HSE06 on r2SCAN geometries run on low-density amorphous InGaZnO4 (4.75 g/cm³), O atom (bonded to 2 In and 1 Ga; 2.97 Å from the defect) at interstitial H (charge -1; as a hydroxyl; nearest metals Ga at 2.3 Å, Zn at 2.4 Å, In at 2.6 Å, Zn at 2.9 Å and In at 3.0 Å) (remark: such values missed their lab check; a learned potential made the glass; metals trap two of the electrons, and in HSE06 such forms are almost never as stable as charge +1) finished: C_Q(¹⁷O) = 6.46 MHz